{"formula": "otherwise adsorbate-free InN(112̄0) surface", "case": "reaction OH* → O* + H* (decomposition of an adsorbed fragment; the group's H moves to a surface N atom that is three or more bonds from its site, and its O atom bonds to a surface In atom that is two bonds from its site) at two bonded surface atoms (In-OH and N-H), 1.40 nm² slab cell", "xc": "HSE06-D3(BJ)//r2SCAN+rVV10", "remark": "not checked against measurements; the reference surface relaxed to a lower form", "reaction energy [eV]": 0.64}
{"formula": "cubic Y₂O₃", "sg": "Ia3̄", "case": "complex of substitutional hafnium on the yttrium site and an yttrium-site vacancy, charge -1, spin 1/2, on the Y site with 6 O at a mean 2.28 Å and the Y site with 6 O at a mean 2.28 Å, about C1 symmetry, nucleus: Y with 6 O at 2.23 to 2.32 Å, 2.3 Å from the atom with the most spin", "xc": "DD-PBE0 on HSE06 geometries", "remark": "this charge is never the stable one; the isotropic part lacks core polarization", "isotropic ⁸⁹Y hyperfine coupling a [MHz]": 6.53, "axial ⁸⁹Y hyperfine coupling b (A∥ = a + 2b) [MHz]": -0.42}
{"formula": "gaseous GeCl3(NSi2H6)", "case": "name: trichloro(disilylamino)germane", "xc": "CCSD(T)//ωB97X-D3(BJ)", "remark": "not checked against measurements", "vertical ionization energy [eV]": 10.25, "adiabatic ionization energy [eV]": 9.57, "vertical electron affinity [eV]": 0.13, "adiabatic electron affinity [eV]": 1.55, "anion vertical detachment energy [eV]": 3.48}
{"formula": "4H-SiC", "case": "complex of substitutional magnesium on the silicon site and substitutional scandium on the silicon site, 4H polytype, charge -1, spin 1, on the hexagonal site of Si and the quasi-cubic site of Si, about C1 symmetry, nucleus: Si with 4 C at 1.85 to 1.89 Å, 3.44 Å from the atom with the most spin", "xc": "r2SCAN on HSE06 geometries", "remark": "the ground state is unsure; the isotropic part lacks core polarization", "isotropic ²⁹Si hyperfine coupling a [MHz]": 13.2, "axial ²⁹Si hyperfine coupling b (A∥ = a + 2b) [MHz]": -0.69}